Calculated properties

We ran harmonic transition-state theory on r2SCAN+rVV10//rev-vdW-DF2 on N₂H₄(ads) → 2 NH₂(ads) on Mo(321) with 10.8 preadsorbed F atoms per nm² (cell cross-section 1.11 nm^2) (remark: the same calculation in rev-vdW-DF2 missed its lab check on clean surfaces' barriers; any barrier to entering the layer is left out) and found that its log10 of the reaction probability per collision from the gas (300 °C, if the layer doesn't block it) is 0.0.